Computed values

- ScSO in Cmce, orthorhombic: DFT-LDA (remark: doubtful: it includes the strain energy of another functional's geometry) E_f -2.8 eV atom⁻¹
- rubidium potassium hydride (RbKH2) in R3m, rhombohedral: GGA-PBEsol E_f -0.2 eV atom⁻¹
- titanium nickel germanide (TiNiGe) in Pnma, orthorhombic: DFT-LDA E_f -0.8 eV atom⁻¹
- Ca-La-In compound CaLaIn4 in Imm2, orthorhombic: r²SCAN+SOC E_f -0.6 eV atom⁻¹
- NaGaTe2 in I4/mcm: GGA-PBEsol E_f -0.6 eV atom⁻¹
- Nb8Te3Se in I4mm, tetragonal: rVV10 E_f -0.3 eV atom⁻¹
- Zn-Ag compound ZnAg3 in Pm-3m, cubic: rVV10 E_f 0.0 eV atom⁻¹
- tungsten phosphide (W2P3) in P63/mmc, hexagonal: HSE06+D3(BJ) E_f -0.2 eV atom⁻¹
- yttrium zirconium lead antimonide (Y2Zr2PbSb) in Imma, orthorhombic: GGA-PBEsol E_f -0.7 eV atom⁻¹
- Ru-Cu-Al compound RuCuAl2 in Cmmm, orthorhombic: r²SCAN E_f -0.6 eV atom⁻¹
- hafnium vanadium carbide (HfV2C) in Cmmm, orthorhombic: MACE-MPA-0 (machine-learned potential) E_f -0.3 eV atom⁻¹
- Pt-Pd-Cu compound Pt2PdCu3 in P4/mmm, tetragonal: r²SCAN+D3(BJ) E_f -0.1 eV atom⁻¹
- B2Al4AsSb5 in P3m1, trigonal: r²SCAN+SOC E_f 0.0 eV atom⁻¹
- Ti-Au-In compound TiAuIn in F-43m, cubic: RPA@r²SCAN E_f -0.3 eV atom⁻¹
- RbCdIrH6 in F-43m: RPA@r²SCAN E_f 0.0 eV atom⁻¹
- Au5GeSb in P4/mmm, tetragonal: vdW-DF2 E_f 0.1 eV atom⁻¹
- Ni5Al4Si in P4/mmm: GGA-PBEsol E_f -0.6 eV atom⁻¹
- titanium molybdenum tantalum silicide (TiMo2TaSi4) in Pmm2, orthorhombic: PET-OMat-S (machine-learned potential) E_f -0.3 eV atom⁻¹
- Hf-Ag compound HfAg5 in P-62m, hexagonal: r²SCAN+SOC E_f 0.1 eV atom⁻¹
- YOH in R-3m: HSE E_f -2.4 eV atom⁻¹
- lithium barium antimonide (LiBaSb) in P-6m2, hexagonal: rev-vdW-DF2 E_f -0.9 eV atom⁻¹
- V-Ir compound VIr3 in P63/mmc, hexagonal: r²SCAN E_f -0.5 eV atom⁻¹
- Rb2TeCl4I2 in I4/m, tetragonal: r²SCAN E_f -1.3 eV atom⁻¹
- TaNbCSe2 in C2/m, monoclinic: HSE06+D3(BJ) E_f -0.9 eV atom⁻¹